DFT results

(010) ordered Ba<sub>0.5</sub>Ca<sub>0.5</sub>O surface [Pnma], 5.5 Å slab by HSE06 -> electron affinity 0.9 eV
Sn<sub>2</sub>Ge<sub>3</sub>C [Cm], neutral C interstitial (C<sub>i</sub>), 30-atom supercell by r2SCAN -> density of states within about 0.4 eV of the Fermi level 0.151 states/eV per atom
Ga<sub>2</sub>InS<sub>2</sub>Se [Cm] by r2SCAN+D3(BJ) -> volume 25 Å³ per atom
(010) SnPt<sub>2</sub>SrAs surface [P2<sub>1</sub>/m], 8.9 Å slab by rMS-RPBEl -> computed band gap 0.0 eV
Ta4GaAlC2 [P-6m2] by HSE06 -> computed band gap 0.0 eV
(100) Ag<sub>3</sub>Mg<sub>4</sub> surface [I4/mmm], 8.3 Å slab by MS-PBEl -> work function 3.6 eV
(010) SnMgPAs surface [Cc], 8.5 Å slab by r2SCAN -> electron affinity 4.3 eV
CuPd<sub>2</sub>Sc<sub>3</sub> [P-3m1] by r2SCAN -> computed band gap 0.0 eV